Computed values

| Crystal | Symmetry | Case | Theory | Remark | Result |
|---|---|---|---|---|---|
| SrMnTeO6 | P312 | - | derived from displacements and Berry phases for the dielectric response (r2SCAN) | - | ω_min of the polar optical modes 127 cm⁻¹ |
| La4Rh3Au | Pmm2 | - | r2SCAN | - | formation energy -0.80 eV per atom |
| Fe7Ni2 | P-3m1 | (11-21) surface | r2SCAN | - | surface energy per unit area 2.58 J/m^2 |
| wurtzite ZnO | P6_3mc | - | Kwant, on bands from HSE06 with spin-orbit coupling | - | peak forward tunneling current density -5.2 log₁₀ of A/cm²; area-specific tunnel resistance at V = 0 3.2 log₁₀ of Ω cm²; tunnelling current at a reverse bias of 0.3 V -1.72 log₁₀ of A/cm² |
| W18O49 | P2/m | - | r2SCAN | - | magnetization M 0.00 μB per atom |
| InGaS3 | P6_1 | - | r2SCAN+rVV10 with independent particles and HSE06's gap, at long wavelengths | - | IPA birefringence Δn(0) in the static limit 0.020; zero-frequency IPA refractive index n(0) 2.37 |
| MgZn2O3 | Cmc2_1 | - | r2SCAN | - | formation energy -2.06 eV per atom |
| spinel MgSc2Se4 | - | - | r2SCAN+rVV10 | - | magnetization M 0.00 μB per atom |
| Zr3ZnC | Cmcm | - | phonons alone in r2SCAN, at 300 K | - | electron MFP at 300 K (r²SCAN, incl. SOC correction if any) 3.2 nm; phonon contribution to the electrical resistivity at 300 K at the r2SCAN level, with any spin-orbit coupling (SOC) correction included 60.91 μΩ·cm |
| TiGeO4 | I4_1md | - | r2SCAN with independent particles and HSE06's gap | - | Abbe value 22.4; spread in the absorption edge across light polarizations 0.18 eV; independent-particle electronic dielectric constant 4.88; maximum theoretical power conversion efficiency (PCE) of a solar absorber layer 500 nm thick 0.2 %; α at λ = 589 nm 0.00 per μm |
| CuMg2AlSe4 | I-42m | - | r2SCAN's bands fitted to HSE06's (with spin-orbit coupling) | - | Eg of the adopted band structure in HSE06 with spin-orbit interaction 2.73 eV |
| dehydroxylated pyrophyllite (Al2Si4O11) | P-1 | - | Boltzmann equation in r2SCAN+D4 | - | fraction of the phonon thermal conductivity carried by interband tunneling at 300 K (r2SCAN BTE) 7.11 %; average κL at 300 K (BTE, r2SCAN) 8.02 W/(m K); mean phonon Γ/ω (r2SCAN+vdW, 300 K) 2.3 %; smallest principal value of the lattice thermal conductivity tensor at 300 K from the Boltzmann transport equation with r²SCAN 1.42 W/(m K); ratio of the largest to the smallest principal lattice thermal conductivity at 300 K in r2SCAN with van der Waals interactions 8.9 |
| La2SnO2 | I4/mmm | - | r2SCAN+rVV10 | - | calculated density 6.03 g/cm^3; decomposition energy (negative if stable) 5 meV per atom; cohesive energy (E_coh) 6.30 eV per atom; N(EF) 0.32 per eV per atom |
| Nd4Mg3Co2 | P2/m | - | r2SCAN | - | modulus of elasticity in shear 19 GPa; E 50 GPa |
| InSe2 | C2/m | - | r2SCAN+rVV10 | - | calculated density 5.77 g/cm^3; decomposition energy (negative if stable) 50 meV per atom; cohesive energy (E_coh) 3.18 eV per atom |
| K2AgSb | Cmcm | - | HSE06 | - | computed band-gap energy 1.69 eV |
| Ra2Ge | Fm-3m | (111) surface | r2SCAN | - | vacuum work function 1.85 eV |
| Sc2Si2O7 | P2_1/m | - | HSE06 | - | computed lowest direct bandgap 6.60 eV |
| monoclinic Gd2MoO6 | - | - | r2SCAN+U | - | MFP above which phonons contribute half of κL at 300 K from the Boltzmann transport equation with r²SCAN+U 25.8 nm; 4-phonon to total scattering rate ratio τ_4ph⁻¹/τ_tot⁻¹ for heat-carrying modes (phonon BTE, r2SCAN+U, 300 K) 5.0 %; fraction of bulk lattice thermal conductivity retained at a grain size of 50 nm (300 K, r2SCAN+U) 70.3 % |
| KNiSbO4 | Cm | - | r2SCAN+U with the gap of HSE06, with independent particles | - | k_film(193 nm) 0.45; n_film(193 nm) 2.02 |
| Ba2AsCl | I4_1/amd | - | HSEsol | - | computed band-gap energy 1.01 eV |
| TlScMo2O8 | P-3m1 | - | HSE06, with r2SCAN's spin-orbit correction | - | computed photodiode Eg 4.56 eV |
| In5SnSb3Te | P1 | - | Boltzmann equation in r2SCAN+rVV10 | without scattering by electrons | max-to-min anisotropy ratio of the phonon thermal conductivity at 300 K from r²SCAN BTE calculations 1.04; smallest principal value of the lattice thermal conductivity tensor at 300 K from the Boltzmann transport equation with r²SCAN 5.58 W/(m K); isotropically averaged lattice contribution to the thermal conductivity at 300 K (vdW-corrected r2SCAN) 5.7 W/(m K) |
| La2Pd2Al | C2/c | (021) surface | r2SCAN | - | vacuum work function 3.19 eV |